Calculated properties

At the Boltzmann equation in r2SCAN level, RbSn3Sb3 [Cmc21, No. 36] shows a share of the lattice thermal conductivity that is tunnelling between modes at 300 K by the Boltzmann equation in r2SCAN of 9.79 %, a ratio of the best direction's lattice thermal conductivity to the worst's at 300 K by the Boltzmann equation in r2SCAN of 6.56, a lattice thermal conductivity in its worst direction at 300 K by the Boltzmann equation in r2SCAN of 0.19 W/(m K), a mean width of the phonons, as a share of their frequency, at 300 K by the Boltzmann equation in r2SCAN of 2.84 % and a mean lattice thermal conductivity at 300 K by the Boltzmann equation in r2SCAN of 0.59 W/(m K).
According to r2SCAN+DMFT at 600 K with no U on the anions, paramagnetic, from the conductivity under 0.5 eV, TiNb2O6 [P321] has a plasma energy of the conductivity under 0.5 eV by DMFT of 2.94 eV.
According to DFT-HSE06, CdGa2GeAs4 [I-42m, No. 121] has a calculated least direct gap of 0.82 eV.
According to DFT-r2SCAN, Li2Ba2GeSbS2 [P-4m2] has a width of the hyperbolic range of photon energy of 1.61 eV, a chroma C* of 11, a lightness L* of 65, a redness a* of 9, a yellowness b* of 6 and a least plasma energy over polarisations of 0.17 eV.
According to DFT-HSE06, kyanite (Al2SiO5) [P-1] (temperature: 600) has a lattice thermal conductivity in its best direction at 600 K by the Boltzmann equation in HSE06 of 11.72 W/(m K), a mean lattice thermal conductivity with one isotope of each element at 600 K by the Boltzmann equation in HSE06 of 10.17 W/(m K), a share of the heat-carrying phonons' scattering that is by four-phonon collisions at 600 K by the Boltzmann equation in HSE06 of 4.6 %, a free path beyond which half of the heat is carried at 600 K by the Boltzmann equation in HSE06 of 31.3 nm, a lattice thermal conductivity along a at 600 K by the Boltzmann equation in HSE06 of 9.29 W/(m K) and a lattice thermal conductivity along b at 600 K by the Boltzmann equation in HSE06 of 10.66 W/(m K).
At the DFT-HSE06 level, zeta-vanadium pentoxide (temperature: 300) shows a lattice thermal conductivity along c at 300 K by the Boltzmann equation in HSE06 of 3.71 W/(m K). Experiment gives V2O5 (Pmmn) a thermal conductivity of 4.4 W/(m K) (298 K).
According to DFT-r2SCAN, Ag5Zn3Al3 [R3m, No. 160] has an energy of formation of -0.03 eV per atom.
At the DFT-r2SCAN level, Ta3C2S [R3m, No. 160] shows a volume of 12.5 Å³ per atom.
At the phonons at Γ and the response to a field (r2SCAN+rVV10) level, Ba2PtTe [Fm-3m, No. 225] (temperature: 600, bands: hse06, carriers: electrons, doping: 19) shows a static permittivity, as AMSET was given it of 50.3 and a polar phonon's effective energy of 10 meV.
According to r2SCANh, DyScS3 [Pnma, No. 62] has a volume of 21.2 Å³ per atom.
According to Boltzmann equation in r2SCAN+U, NaAlCr4O8 [F-43m, No. 216] (temperature: 300) has a mean width of the phonons, as a share of their frequency, at 300 K by the Boltzmann equation in r2SCAN+U of 0.62 % and a share of the lattice thermal conductivity that is tunnelling between modes at 300 K by the Boltzmann equation in r2SCAN+U of 1.20 %.
According to Boltzmann equation in PET-MAD, on a structure that the potential relaxed and DFT didn't, CaZnO2 [Pnma] (temperature: 300) has a share of the lattice thermal conductivity that is tunnelling between modes at 300 K by the Boltzmann equation in a learned potential of 13.46 %, a share of the heat-carrying phonons' scattering that is by four-phonon collisions at 300 K by the Boltzmann equation in a learned potential of 12.0 %, a free path beyond which half of the heat is carried at 300 K by the Boltzmann equation in a learned potential of 4.7 nm, a lattice thermal conductivity along a at 300 K by the Boltzmann equation in a learned potential of 3.35 W/(m K), a lattice thermal conductivity along b at 300 K by the Boltzmann equation in a learned potential of 5.65 W/(m K) and a lattice thermal conductivity along c at 300 K by the Boltzmann equation in a learned potential of 2.92 W/(m K).
At the DFT-HSE06 level, La3Au3BiSb3 [R3m, No. 160] shows a density of 9.09 g/cm³ and an energy above competing phases of 144 meV/atom.
At the r2SCANh level, Lu2W2O9 [Cmce, No. 64] shows a calculated least direct gap of 4.68 eV, a density of 6.38 g/cm³ and an energy above competing phases of 109 meV/atom.
At the r2SCAN+rVV10 level, MgReB4 [Pbam, No. 55] (spin polarization neglected) shows a volume of 9.5 Å³ per atom.
At the r2SCAN, Reuss's bound at 300 K level, MnCu [P4/nmm, No. 129] shows a Reuss bulk modulus at 300 K by r2SCAN of 106.4 GPa.
According to r2SCAN+U, Cu2Ta4O11 [P21/m] has a bulk modulus of 185 GPa.
According to r2SCAN+rVV10, the (1 -1 0) surface plane of Cs3(P2O2F10)(PF6) [P-1, No. 2] has a surface energy of 0.17 J/m².
According to strained cells' levels (r2SCAN, without spin-orbit coupling), CuCdAuSiTe4 [I-4, No. 82] (temperature: 600, bands: hse06, carriers: electrons, doping: 19) has an electrons' deformation potential of 6.2 eV.
According to r2SCAN+rVV10, AgCdSbSe4 [I-4, No. 82] has an energy of formation of -0.29 eV per atom.
At the DFT-r2SCAN level, LaSiI [P-3m1, No. 164] shows a net moment of 0.00 μB per atom.
According to DFT-r2SCAN, Cu2HgSiTe4 [I-4] has a volume of 28.1 Å³ per atom.
At the r2SCAN+U level, CuPt3O6 [Cmmm, No. 65] (remark: the magnetic order is undecided) shows a net moment of 0.09 μB per atom.
According to r2SCAN, for the best-conducting or the mean polarisation, 3R-tantalum disulfide [R3m, No. 160] has a photon energy at which transitions between bands give an ε2 of 1 for the best-conducting or the mean polarisation of 1.95 eV and an energy of the lowest plasmon for the best-conducting or the mean polarisation of 1.16 eV.